First-principles data

| compound | case | functional | remark | ⁷¹Ga quadrupole coupling constant (C_Q) [MHz] |
|---|---|---|---|---|
| amorphous InGaZnO4 of low density (5.24 g/cm³) | Ga atom (bonded to 4 O at 1.82 to 1.88 Å), defect-free, quenched sample 4 | LAK on r²SCAN geometries | such values missed their lab check; a learned potential made the glass | 14.6 |